Calculated properties

DFT (r2SCAN) run on non-crystalline In-Ga oxide of metal composition In:Ga = 2:1, O atom (bonded to 2 In and 1 Ga; to 3 In without the defect; 3.73 Å from the defect) at interstitial H (charge +1; as a hydroxyl; nearest metals Ga at 2.3 Å, Ga at 2.5 Å, In at 2.7 Å, In at 3.1 Å and In at 3.3 Å) (remark: such values missed their lab check; a learned potential made the glass; includes a lasting rearrangement of the glass) finished: quadrupole coupling C_Q of ¹⁷O = 5.31 MHz, field-gradient asymmetry η = 0.64
LAK on r²SCAN geometries run on amorphous In-Ga-Zn oxide (In:Ga:Zn = 2:1:2), O atom (neighbours Zn at 1.98 Å (which has 4 O), Zn at 2.00 Å (4 O), In at 2.09 Å (5 O), Zn at 2.16 Å (5 O); 2.48 Å from the defect) at interstitial H (charge -1; as H on metal; nearest metals Zn at 1.5 Å, Zn at 1.9 Å, Zn at 2.3 Å, In at 2.7 Å and Zn at 3.3 Å) (remark: such values missed their lab check; a learned potential made the glass; usually not the lowest form at this charge; includes a lasting rearrangement of the glass; the sign means little, as η is near 1) finished: quadrupole coupling C_Q of ¹⁷O = 3.24 MHz, field-gradient asymmetry η = 0.96